First-principles data

r²SCAN gives Sn₄Ga₄In₃ in Amm2 a formation enthalpy of 0.14 eV atom⁻¹.
r²SCAN predicts that Al₂CuIr₂VTi₂ in P-4m2 has a worst-axis ρ0λ of 36.4 ×10⁻¹⁶ Ω m² and a current spin polarisation P of 83 %.
r2SCAN+U gives VCoO₃ in P-1 a number of electrons in occupied 3d states per Co atom of 7.2, a normalized first moment of the occupied Co 3d projected density of states about the VBM of -3.24 eV, a number of electrons in occupied 3d states per V atom of 2.9, a normalized first moment of the occupied V 3d projected density of states about the VBM of -3.46 eV, a number of electrons in occupied 2p states per O atom of 5.0 and a normalized first moment of the occupied O 2p projected density of states about the VBM of -4.09 eV.
r²SCAN predicts that Zr₂ScC₂ in Immm has a plasma energy ħω_p of 3.30 eV, an rms band velocity at the Fermi level of 3.94 ×10⁵ m/s, a product of resistivity and mean free path of 19.0 ×10⁻¹⁶ Ω m², an ωp,min of 3.08 eV, a highest plasma frequency ωp in any direction of 3.51 eV and an electrical resistivity times electron mean free path (ρ·λ) for transport along the best axis of 17.7 ×10⁻¹⁶ Ω m².